At the r2SCAN level, intermetallic Mg5Rh4Au (space group P4/mmm) shows a DOS at EF with SOC of 0.38 per eV per atom.
According to r2SCAN, Ir5ZnGa4 (space group P4/mmm) has a N(EF) of 0.15 per eV per atom.
At the r2SCAN level, BiCuRuO5 (bismuth copper ruthenium oxide) (space group C2/c) shows a ρ of 7.20 g/cm³.
At the r²SCAN+U level, ZnCr2TiO6 (space group R3) shows a μ0M of 0.70 T.
At the HSE06 level, Ba3Tm2ReO9 (barium thulium rhenium oxide) (space group P-3m1) (remark: 4f moments left out) shows a highest Re on-site moment magnitude within atom-centered spheres of 0.45 Bohr magnetons.
At the r2SCAN level, Sc2Ni3IrSi4 (scandium nickel iridium silicide) (space group P-4m2) shows an atomic volume of 14.0 Å³/atom.
At the r2SCAN level, MgSn2O5 (magnesium tin oxide) (space group Cmcm) shows a bulk elastic modulus of 153 GPa.
According to r2SCAN, intermetallic Hf4In5Ga2 (space group P2/m) has a volume-normalized absorption cross section of a small nanosphere in water (400–700 nm) of 11 μm²/μm³ and a volume-normalized absorption cross section of a small nanosphere in water (700–1350 nm) of 3.6 μm²/μm³.
According to r2SCAN, rubidium tetraperoxotantalate (space group I-42m) has an electron effective mass in the ab plane of 2.6 m_0 and a conduction-band effective mass along c of 0.82 m_0.
At the r²SCAN+U level, orthorhombic chromium(III) molybdate shows a net magnetization of 0.00 μB/atom.
At the r2SCAN level, intermetallic MoRh5Ga4 (space group P4/mmm) shows a 450 nm reflectance of 52 %, a 550 nm reflectance of 53 %, a 633 nm reflectance of 54 % and a 650 nm reflectance of 54 %.
According to r2SCAN, Hf6BP2 (space group P-62m) has a 5d orbital population per Hf atom (occupied states) of 3.1, an EF-referenced center of mass of the occupied Hf 5d partial DOS of -2.35 eV, a 2p orbital population per B atom (occupied states) of 2.6, an EF-referenced center of mass of the occupied B 2p partial DOS of -2.84 eV, a 3p orbital population per P atom (occupied states) of 3.7 and an EF-referenced center of mass of the occupied P 3p partial DOS of -4.47 eV.
At the r2SCAN level, NbSb3O8 (space group Pc) shows an elastic tensor component C44 of 57.5 GPa, an elastic tensor component C55 of 41.0 GPa, an elastic tensor component C66 of 104 GPa, an elastic tensor component C15 of -0.8 GPa, an elastic tensor component C25 of 9.8 GPa and an elastic tensor component C35 of -0.8 GPa.
According to r²SCAN+rVV10, C13H14BrNO (space group P-1) has a splitting of the top two valence bands of 0.07 eV.
According to r2SCAN, intermetallic ScZn4Ga2 (space group Cmmm) has an imaginary dielectric function ε2 (interband only) at 3 eV of 21 and an imaginary dielectric function ε2 (interband only) at 5 eV of 6.1.
According to HSE06, RuI2Cl2 (space group Cmmm) has a calculated E_gap of 0.00 eV.